Formula	Symmetry	Case	Theory	Remark	E<sub>vac</sub> − E<sub>CBM</sub> [eV]	lab value
PtSnS<sub>4</sub>	P2/m	sheet, number of layers: 2	PBE+D3(BJ)	-	4.8	-
Na3LiI4	R-3m	(10-10) surface, 5.2 Å film	DFT (PBE)	-	2.6	-
sodium tantalate (NaTaO<sub>3</sub>)	Cmcm	(100) surface, thickness t = 10.8 Å	DFT (PBE)	-	3.5	-
LiGaTe2	-	(11-20) film, about 11 Å thick (on the ordered crystal's own axes), with Se for the outermost Te	optB86b-vdW	-	4.7	-
BiLiBr<sub>4</sub>	C2/m	sheet, number of layers: 2	r2SCAN meta-GGA	-	4.4	-
CdMgSSe	R3m	(11-20) surface, thickness t = 8.3 Å	LAK	-	3.6	-
molybdenum diselenide (MoSe<sub>2</sub>)	-	sheet	r²SCAN+rVV10	-	4.0	-
Mg<sub>2</sub>SrN<sub>2</sub>	P-3m1	(11-20) surface, thickness t = 7.3 Å	WC	-	2.7	-
Ta2O5	Cmmm	(010) surface, 6.4 Å film	DFT-LDA	-	4.1	Ta2O5 (phase not stated): electron affinity 3.3 eV
InP	-	(110) film, about 8 Å thick, with As for the outermost P	DFT (PBEsol)	-	3.8	-
Ag2S	Cmcm	(010) surface, 10.4 Å film	HSE06@PBE	-	4.2	Ag2S (P21/c): electron affinity 3.66 eV
diamond cubic silicon	Fd-3m	(111) surface, H-terminated 9.5 Å slab	DFT (PBEsol)	-	3.6	-
HfSiC2	R3m	(11-20) surface, 9.9 Å film	HSE06@PBE	-	2.6	-
1T-platinum diselenide	-	sheet, number of layers: 2	MS2	-	4.6	-
Pb<sub>3</sub>SnO<sub>4</sub>	I4mm	sheet, 1L	PBE0@PBE	doubtful	1.4	-
beta-silicon nitride	-	(0001) surface, thickness t = 7.3 Å	PBE+D3(BJ)	-	3.8	Si3N4 (amorphous): electron affinity 2 eV
CdTe	-	(110) film, about 12 Å thick, with S for the outermost Te	r2SCAN meta-GGA	-	4.5	-
InScO<sub>3</sub>	R3c	(11-20) surface, thickness t = 10.8 Å	r2SCAN meta-GGA	-	4.3	-
lithium calcium silicate (Li<sub>2</sub>CaSiO<sub>4</sub>)	I-42m	(100) surface, thickness t = 5.0 Å	r2SCAN meta-GGA	-	2.8	-
ordered Mg<sub>0.5</sub>Zn<sub>0.5</sub>O	P4/mmm	(110) surface, thickness t = 6.3 Å	DFT (PBEsol)	-	3.0	-
sodium sulfide (Na<sub>2</sub>S)	Fm-3m	(110) surface, thickness t = 6.8 Å	HSE06@PBE	-	2.2	-
InGaSb2	P3m1	(11-20) surface, 8.9 Å film	r2SCAN meta-GGA	-	3.8	-
ordered In<sub>0.5</sub>Ga<sub>0.5</sub>N	P3m1	(11-20) surface, thickness t = 5.0 Å	HSE06@PBE	-	4.5	-
wurtzite aluminum phosphide	P6<sub>3</sub>mc	(10-10) surface, thickness t = 6.7 Å	r²SCAN+rVV10	-	3.8	-